Simulation summary

When Rb2AgTaS4 (#70) is calculated with G0W0 with spin-orbit coupling, the calculated bandgap energy is 4.2 eV.

We ran RPBE on Ca2Ga2O5 (010) (#46) and found that its adsorption energy of intact NH3 (RPBE) is -0.91 eV.

When honeycomb-ordered Na3Ni2SbO6 is calculated with DFT (r2SCAN), the volume per atom is 11 A^3/atom.

When the (110) surface of Er2Rh3Ga5 (Ibam) is calculated with DFT (r2SCAN), the E_surf is 1.5 J/m².

When Ag8MnHf4O4(PO4)7 (#1) is calculated with DFT (r2SCAN), the calculated energy gap including spin-orbit interaction is 1.55 eV.

We ran DFT (r2SCAN) on LaTiGe (#129) and found that its bulk modulus K is 64 GPa.

When AgCd2AlO4 (#121) is calculated with DFT (r2SCAN), the ΔE_f is -1.6 eV per atom.

When Hf2Ni2Pd (211) (#127) (without spin polarization) is calculated with DFT (r2SCAN), the work function Φ is 4.1 eV.

We ran the study of a defect in HSE06 (with r2SCAN's lattice and size correction) on Co on Cd's site in CdIn2GeN4 (I-42m) and found that its donor level below the CBM (HSE06) is 0.79 eV and its HSE06 ionization energy of the deepest defect level, measured from the nearer band edge is 0.36 eV.

When pyrochlore La2Hf2O7 (#227) is calculated with the study of doping limits (r2SCAN, against HSE06's band edges), the n-type doping limit (E_CBM − E_F) is 0.81 eV, the p-type doping limit relative to the valence band maximum is 1.17 eV and the lower of the two doping limits, each measured into the gap from its band edge is 0.81 eV.

When AlSiSe (#166) is calculated with DFT (r2SCAN), the mass per unit volume is 3.08 g/cm3, the formation energy ΔE_cp relative to the most competing phases is -25 meV per atom and the cohesive energy E_c is 4.19 eV per atom.

We ran DD-r2SCANH with spin-orbit coupling on orthorhombic SrSnO3 (#62) and found that its calculated bandgap energy is 4.7 eV. Experimentally, it has a band gap of 4.0 eV (approximate value).

When AuCu3-type ThSn3 (Pm-3m) is calculated with r2SCAN+rVV10, the elongation of the equilibrium morphology is 1, the flatness of the Wulff construction is 1, the Wulff-shape surface energy Σγ_hkl A_hkl/ΣA_hkl is 0.832 J/m², the nanoparticle formation energy (size 5 nm) is -0.295 eV per atom and the sphericity Ψ of the equilibrium particle shape is 0.92.

When the (100) surface of B20 PtAl (P213) is calculated with DFT (r2SCAN), the work function Φ is 4.5 eV.

When Ga2SnTe (I-42d) is calculated with DFT (r2SCAN), the energy cost of the most favourable interchange of two atoms of different species is 0.43 eV.

When LiBiO3 (#56) is calculated with DFT (r2SCAN), the bulk modulus K is 99 GPa.